Computed values

formula; case; functional; remark; nuclear quadrupole coupling constant C_Q of ⁷¹Ga [MHz]
amorphous InGaZnO4; Ga atom (bonded to 5 O at 1.83 to 2.11 Å), defect-free, quenched sample 6; r²SCAN with semicore states; "such values missed their lab check; a learned potential made the glass"; -27.3